Computed values

crystal  symmetry  system  functional  remark  result
Sr4MnTi3O12  R-3m  temperature: 300, grain: 50  HSE  without scattering by spins  κ_L along the highest-κ_L direction (BTE, HSE06, 300 K) 5.82 W m⁻¹ K⁻¹; HSE06-BTE average κ_lat at 300 K with no isotope scattering 5.77 W m⁻¹ K⁻¹; 300 K lattice thermal conductivity (LTC) along a from the Peierls–Boltzmann equation using HSE06 5.73 W m⁻¹ K⁻¹; lattice thermal conductivity along the b axis at 300 K from the Boltzmann transport equation with HSE06 5.73 W m⁻¹ K⁻¹; κ_L along c at 300 K (HSE06, phonon BTE) 5.82 W m⁻¹ K⁻¹
Hf3C2N  P-3m1  -  r²SCAN  -  average volume per atom 12.2 Å³/atom
scheelite-type lead molybdate  -  -  r2SCANh  -  calculated E_g 3.72 eV
Sc4SiTe3  P2/c  -  r2SCAN+rVV10  -  calculated E_g 0.00 eV